Crystal & Space group & Case & Functional & Remark & Result \\
\hline
thermal ALD of Rh on Rh(111) from [RhCl(PF3)2]2, then CH3CH(CH3)OH & - & doses: 10 Pa for 2 s then 100 Pa for 10 s, with 5 s purges & a mean-field microkinetic model on rev-vdW-DF2 (worse than guessing on published processes) & this model missed its lab check; no growth of Rh; that may be false, as this functional puts deposition too far uphill; not yet steady & net Rh growth per cycle (200 °C) 0.00 atoms/nm² \\
titanium-doped tetragonal-phase HfO2 (P42/nmc), doping level 12.5% of cation sites & - & coherent with the (001) plane of the polar phase at 0% biaxial strain, in its own most stable orientation, one SQS supercell (Hf28Ti4O64) & r²SCAN+rVV10 & the tetragonal cell is distorted, and is tetragonal only on average & density 9.837 g/cm³; effective polar phonon frequency 222 cm-1 \\
rutile SnO2 & P42/mnm, tetragonal & Ca_Sn, defect charge -2, concentration 1e20 cm⁻³, carrier-phonon scattering not included & HSE06 (partly with r²SCAN force constants) + T-matrix and Boltzmann transport & the same calculation in r2SCAN missed its lab check on dopants that give free carriers; the defect's scattering is probably a little low & mean phonon-defect scattering rate from the force-constant change alone (1.5 THz) 0.67 ns⁻¹; mean phonon-defect scattering rate from the force-constant change alone (2 THz) 3.6 ns⁻¹; mean phonon-defect scattering rate from the force-constant change alone (3 THz) 56 ns⁻¹; mean phonon-defect scattering rate from the force-constant change alone (4 THz) 55 ns⁻¹; mean phonon-defect scattering rate from the force-constant change alone (6 THz) 96 ns⁻¹; mean phonon-defect scattering rate from the force-constant change alone (8 THz) 98 ns⁻¹ \\
electron-induced heterolytic cleavage SiH2 → SiH⁺ + H⁻ in the gas phase & - & - & PBE0-D3(BJ)//ωB97X-D3(BJ) & not checked against measurements & thermochemical threshold energy at 0 K 10.58 eV \\
gaseous SiCpF3⁺ & - & doublet, cation of: (cyclopentadienyl)trifluorosilane & ωB97X-D3(BJ) & - & Hirshfeld charge on the Si atom 0.66 e; Hirshfeld charge on the cyclopentadienyl ligand 0.80 e; Hirshfeld charge on each F atom -0.15 e; Hirshfeld spin population on the Si atom 0.02; Hirshfeld spin population on the cyclopentadienyl ligand 0.98; Hirshfeld spin population on each F atom 0.00 \\
gaseous SiHBr2 & - & name: dibromosilyl radical & ωB97M-V without VV10//ωB97X-D3(BJ) & not checked against measurements & mean static electronic polarizability 10.9 Å³ \\
interstitial B at the Σ5 (310)[001] symmetric tilt grain boundary in bcc Mo & - & 0 K tensile test normal to the GB at fixed cross section, one B solute per 0.31 nm² of GB, bicrystal model with 52 sites, 5.2 Å smallest width and 13 Å GB spacing, elongation relative to the clean bicrystal, tension positive & RPBE & not fully relaxed & normal stress (at 16.5% strain) 19.8 GPa; normal stress (at 18% strain) 18.1 GPa \\
[CeF(OH)(H2O)6]+ in aqueous media & - & dodecahedral, doublet & B3LYP-D4/C-PCM with 12 explicit outer waters & - & mean bond length from Ce to F 2.326 Å; mean bond length from Ce to hydroxide 2.411 Å; mean bond length from Ce to water 2.643 Å; number of hydrogen bonds donated to the outer waters 12; number of hydrogen bonds accepted from the outer waters 7 \\